{"compound": "(101) surface of α-cristobalite SiO2 bearing 2.4 trimethylsiloxy and 2.4 OH groups per square nanometer", "system": "adsorbed atomic O, surface coverage 0.61 nm⁻²", "method": "r2SCAN on r2SCAN+rVV10 geometries", "remark": "one of several forms of this termination; at best metastable, as a reacted form is lower; a bond of the surface opens", "E_vac(with adsorbate) − E_vac(without adsorbate) [eV]": -0.02}
{"compound": "Si(100)-(2×1), with one Cl on each dimer atom", "system": "reacted acetone (inserted into a surface Si-Si bond), coverage 0.85 per nm²", "method": "r2SCAN on r2SCAN+rVV10 geometries", "remark": "other products may be lower", "E_vac(with adsorbate) − E_vac(without adsorbate) [eV]": -0.45}
{"compound": "hydroxylated (0001) surface of α-Al2O3 with a bridging OH density of 15.3 nm⁻²", "system": "intact adsorbed GeH2, surface coverage 0.73 nm⁻²", "method": "r2SCAN on r2SCAN+rVV10 geometries", "E_vac(with adsorbate) − E_vac(without adsorbate) [eV]": 0.60}
{"compound": "hydroxylated m-HfO2(-111) with terminal and bridging OH coverages of 2.3 and 2.3 nm⁻²", "system": "intact adsorbed ZrCp(NMe2)3, surface coverage 0.76 nm⁻²", "method": "r2SCAN on r2SCAN+rVV10 geometries", "E_vac(with adsorbate) − E_vac(without adsorbate) [eV]": -1.01}